Calculated properties

When a surface O atom (bonded to Al, and to Hf of the adsorbate; level with the adsorbate-free surface's top heavy atom) beside reacted Hf(NMe2)4 (split into C6H18HfN3 (on O) and C2H7N (with H from the slab, with no bond to the surface)) on AlN(10-10) with 1 ML of OH on Al and 1 ML of H on N (1 ML = one per top-layer atom of that element) (at a coverage of 1.08/nm²) is calculated with r²SCAN+rVV10 (remark: the surface is metastable, as it has a lower form; other products may be lower), the O–Al bond length is 1.70 Å and the interatomic distance of the O-Hf bond (substrate to adsorbate) is 2.02 Å.